Computed values

- orthorhombic intermetallic TiIr2 in Cmmm, (100) surface plane, 3.8 Å thick film: r²SCAN surface energy 3.11 J m⁻²
- GdPdSb (gadolinium palladium antimonide), (10-10)-oriented film, roughly 8 Å in thickness, outermost Pd sites occupied by Pt: HSE03 net magnetization 2.42 μ_B/atom